hydrogen adatom on hydrogen-precovered ruthenium (0001) (5.0 × 10¹⁴ preadsorbed atoms/cm²), 1.59 nm² cell | rev-vdW-DF2 (remark: this method missed its lab check on clean surfaces; the clean surface's cell may differ in width) | weakening of adsorption relative to the clean surface (positive if weaker): 0.04 eV
MoCl5 adsorbed on Mo(110) already carrying 6.2 O adatoms per square nanometre, 1.12 nm² cell | RPBE//rev-vdW-DF2 (remark: the same calculation in rev-vdW-DF2 missed its lab check on clean surfaces; the layer rearranges into a higher form than its reference, and a lower one may exist; it may split as it lands; an adsorbed state may be short-lived) | weakening of adsorption relative to the clean surface (positive if weaker): 1.07 eV